compound  space group  system  experiment  functional  remark  calculated E_gap [eV]
AgBa2Sb  No. 225  constrained to the Ca2AgSb lattice  -  sX-LDA  doubtful: the gap is so narrow that the bands may be crossed or inverted  0.02
LN-type zinc metastannate  -  +4.5% strain along [1-100], no Poisson relaxation  unstrained ZnSnO3 (R3c): band gap = 3.4 eV  DD-r2SCANH  -  3.60
Ge3SeTe2  P3m1  -  -  HSE06  -  0.77
ZnTeO4  No. 13  constrained to the ZnWO4 lattice  -  HISS  -  4.17
Cu2BaP4  No. 70  constrained to the BaAu2P4 lattice  -  HSE06  -  0.70
CuPt-ordered AlGaAs2  -  -  -  HSE12s  -  1.84
Zn2HgMgO4  No. 156  -  -  HSE06  -  0.97
AgMgBa  No. 139  -  -  HSEsol  -  0.00
In3Zn3As2PTe3  No. 8  -  -  HISS  -  1.47
CsAcSeTe  R3m  -  -  MS-B86bl  -  2.36
kesterite-type CZTS  -  +3.6% biaxial (001) strain at constant perpendicular cell length  -  HISS  -  1.94
Al5P3As2  R3m  +1.2% biaxial strain in the (0001) plane  -  HSE06  -  2.14
Pb2SiGe3  No. 8  at a pressure of 6 GPa  -  HSE06  -  0.00
NbVSiGe  No. 25  -  -  HSE03  -  0.00
V2ScLaO8  No. 119  -  -  DD-r2SCANH  -  4.95
BiBa2O6  No. 225  -  -  LDA  -  0.00
2H-gallium(II) sulfide  -  -  band gap = 2.5 eV  DSH  -  2.95
AlBN2  No. 6  -0.75% (100) biaxial strain  -  rev-vdW-DF2  -  1.51
Bi2PdBaO6  No. 146  -  -  DSH  -  2.58
CdMgSeTe  No. 160  at a pressure of 1 GPa  -  PBEsol  -  0.97
InSbS3  No. 36  +2.4% strain along [010], no Poisson relaxation  -  r2SCAN+D3(BJ)-ATM  -  0.88
GaIn2PAs2  No. 119  -  -  HISS  -  1.19
BiBa2Sb2  No. 71  -  -  r2SCAN  -  0.00
TeSe2  No. 12  -  -  r2SCAN+rVV10  -  0.18